[DFT-r2SCAN] orthorhombic SrPdZn2Ge (space group Imm2): permittivity at 633 nm (ε1) = -2.4, permittivity at 633 nm (ε2) = 17
[DFT-r2SCAN] tetragonal CrRh2Ir5 (space group I4/mmm): permittivity at 633 nm (ε1) = -21, permittivity at 633 nm (ε2) = 42
[DFT-r2SCAN] trigonal TiNb3Sn2B2 (space group P3m1): permittivity at 633 nm (ε1) = 9.3, permittivity at 633 nm (ε2) = 16
[DFT-r2SCAN] monoclinic Y2Zn6Al (space group C2/m): permittivity at 633 nm (ε1) = -4.5, permittivity at 633 nm (ε2) = 19